{"formula": "gaseous CH3OCH2C(CH3)2", "xc": "ωB97M-V//ωB97X-D3(BJ)", "remark": "not checked against measurements", "adiabatic ionisation potential (AIP) [eV]": 6.52}
{"formula": "gaseous AlCl(OPh)", "case": "name: chloro(phenoxo)aluminium", "xc": "ωB97M-V//ωB97X-D3(BJ)", "remark": "not checked against measurements", "adiabatic ionisation potential (AIP) [eV]": 7.32}
{"formula": "gaseous Mo(CO)3(CNMe)", "case": "name: tricarbonyl(methyl isocyanide)molybdenum", "xc": "PBE0-D3(BJ)//ωB97X-D3(BJ)", "remark": "not checked against measurements", "adiabatic ionisation potential (AIP) [eV]": 7.27, "electron affinity (vertical) [eV]": 0.92, "adiabatic electron affinity [eV]": 1.27, "vertical detachment energy (VDE) of the anion [eV]": 1.87}
{"formula": "gaseous TiCl2Br2", "case": "name: dibromodichlorotitanium", "xc": "B2GP-PLYP-D3(BJ)//ωB97X-D3(BJ)", "remark": "not checked against measurements", "adiabatic ionisation potential (AIP) [eV]": 10.45, "electron affinity (vertical) [eV]": 2.11, "adiabatic electron affinity [eV]": 2.64, "vertical detachment energy (VDE) of the anion [eV]": 2.96}
{"formula": "gaseous c-C5F10", "case": "name: decafluorocyclopentane", "xc": "r2SCAN-D4//ωB97X-D3(BJ)", "adiabatic ionisation potential (AIP) [eV]": 11.22}
{"formula": "gaseous LaCl(SH)", "case": "name: chloro(sulfanyl)lanthanum", "xc": "ωB97M-V//ωB97X-D3(BJ)", "remark": "not checked against measurements", "adiabatic ionisation potential (AIP) [eV]": 5.68}
{"formula": "gaseous TiCl(NH2)2", "case": "name: diamidochlorotitanium", "xc": "CCSD(T)//ωB97X-D3(BJ)", "remark": "not checked against measurements", "adiabatic ionisation potential (AIP) [eV]": 7.17}
{"formula": "gaseous PCl2(NEtMe)", "case": "name: dichloro(ethylmethylamino)phosphine", "xc": "CCSD(T)//ωB97X-D3(BJ)", "remark": "not checked against measurements; the ion is at best metastable", "adiabatic ionisation potential (AIP) [eV]": 8.55}
{"formula": "gaseous FeI2(CO)3", "case": "name: tricarbonyldiiodoiron", "xc": "B2GP-PLYP-D3(BJ)//ωB97X-D3(BJ)", "remark": "not checked against measurements; a ground state's spin is unsure; lacks the spin-orbit correction", "adiabatic ionization potential with rearrangement of the cation [eV]": 8.65}
{"formula": "gaseous ZrCl3(NCMe)", "case": "name: (acetonitrile)trichlorozirconium", "xc": "ωB97M-V//ωB97X-D3(BJ)", "remark": "not checked against measurements", "adiabatic ionisation potential (AIP) [eV]": 5.92}
{"formula": "gaseous NMe2", "case": "name: dimethylaminyl radical", "xc": "CCSD(T)//ωB97X-D3(BJ)", "remark": "a ground state's spin is unsure; the ion is taken intact, though it has a lower isomer", "adiabatic ionisation potential (AIP) [eV]": 8.94}
{"formula": "gaseous B(SiH3)Cl", "case": "name: chloro(silyl)boron", "xc": "ωB97M-V//ωB97X-D3(BJ)", "remark": "not checked against measurements", "adiabatic ionisation potential (AIP) [eV]": 6.74}
{"formula": "gaseous InCl(OtBu)", "case": "name: (tert-butoxo)chloroindium", "xc": "ωB97M-V//ωB97X-D3(BJ)", "remark": "not checked against measurements; the ion is at best metastable", "adiabatic ionisation potential (AIP) [eV]": 7.39}
{"formula": "gaseous Co(O)H", "case": "name: hydridooxocobalt", "xc": "CCSD(T)//ωB97X-D3(BJ)", "remark": "not checked against measurements", "adiabatic ionization potential with rearrangement of the cation [eV]": 6.81, "electron affinity (vertical) [eV]": 2.22, "adiabatic electron affinity [eV]": 2.23, "vertical detachment energy (VDE) of the anion [eV]": 2.46}
{"formula": "gaseous CH2Ph", "case": "name: benzyl radical", "xc": "ωB97M-V//ωB97X-D3(BJ)", "adiabatic ionisation potential (AIP) [eV]": 7.17, "adiabatic electron affinity [eV]": 0.87}
{"formula": "gaseous Mo(EtCp)2", "case": "name: bis(ethylcyclopentadienyl)molybdenum", "xc": "B2GP-PLYP-D3(BJ)//ωB97X-D3(BJ)", "remark": "this method's mean absolute error is over its lab check's limit", "adiabatic ionisation potential (AIP) [eV]": 5.70}